PBEsol ΔSCF on r2SCAN+rVV10 geometries run on bare monoclinic HfO2(001), C atom (bonded to H, N and C; one of 2 alike) of intact adsorbed pyridine, coverage 0.95 per nm² (remark: its lab check passed, but had no case like this; the surface is metastable, as it has a lower form; a bond of the surface opens) finished: C 1s BE (vs. E_vac of the adsorbate-free surface, one-point calibration to experiment) = 291.76 eV
RPBE ΔSCF on r2SCAN+rVV10 geometries run on bare (110)-oriented molybdenum surface, C atom (bonded to 3 H and C) of intact adsorbed Si(nPr)Cl3, coverage 0.89 per nm² (remark: its lab check passed, but had no case like this; at best metastable, as a reacted form is lower) finished: C 1s BE (vs. EF, one-point calibration to experiment) = 284.88 eV
PBEsol ΔSCF on r2SCAN+rVV10 geometries run on bare (0001)-oriented ruthenium surface, C atom (in CO; bonded to O, and to Ru of the surface) of the adsorbed product of the step Ni(CO)4 → Ni(CO)3* + CO*, coverage 0.99 per nm² (remark: its lab check passed, but had no case like this; the product may have lower forms) finished: C 1s BE (vs. EF, one-point calibration to experiment) = 285.62 eV
HSE06 ΔSCF on r2SCAN+rVV10 geometries run on amorphous SiO2 surface at a coverage of 4.1 OH per nm², C atom (in a molecule with no bond to the surface; bonded to 2 H, O and C; C-O 1.44 Å, C-C 1.51 Å) of intact adsorbed (3-aminopropyl)triethoxysilane, coverage 0.69 per nm² (remark: its lab check passed, but had no case like this; one small patch, and a learned potential made the glass; the surface is metastable, as it has a lower form) finished: C 1s BE (vs. E_vac of the adsorbate-free surface, one-point calibration to experiment) = 291.95 eV
HSE06 ΔSCF on r2SCAN+rVV10 geometries run on amorphous Al2O3 surface at a coverage of 7.2 OH per nm², C atom (bonded to H and 2 C; one of 5 alike) of intact adsorbed benzaldehyde, coverage 0.90 per nm² (remark: its lab check passed, but had no case like this; one small patch, and a learned potential made the glass; the surface is metastable, as it has a lower form; less sure, as electrons probably drifted into a level that the hole pulls down) finished: C 1s BE (vs. E_vac of the adsorbate-free surface, one-point calibration to experiment) = 290.77 eV